Computed values

At the DFT (PBEsol) level, rutile TiO2 with 1 Ti replaced by Al and 1 interstitial hydrogen in a supercell of 8 formula units (lowest-energy configuration found, (110) film epitaxially strained to MoO2, space group P1, axes of the ideal rutile cell with a ≤ b) (remark: the same calculation in r2SCAN+rVV10 missed its lab check; r2SCAN+rVV10 missed a lab check of how strain shifts anatase's soft mode; undoped rutile TiO2 comes out much too soft) shows a soft-mode frequency along a of 155 cm-1, a soft-mode frequency along b of 169 cm-1, a soft-mode frequency along c of 127 cm-1, a soft-mode share of the ionic permittivity along a of 0.13, a soft-mode share of the ionic permittivity along b of 0.26 and a soft-mode share of the ionic permittivity along c of 0.20.

According to DFT-LDA, anatase TiO2 with 4 Al for Ti and 2 O vacancies in 12 formula units (lowest arrangement found, stress-free, space group C2/c, the ideal anatase cell's axes a ≤ b) (remark: the same calculation in r2SCAN+rVV10 missed its lab check) has a soft-mode frequency along a of 212 cm-1, a soft-mode frequency along b of 317 cm-1, a soft-mode frequency along c of 355 cm-1, a soft-mode share of the ionic permittivity along a of 0.19, a soft-mode share of the ionic permittivity along b of 0.29 and a soft-mode share of the ionic permittivity along c of 0.13.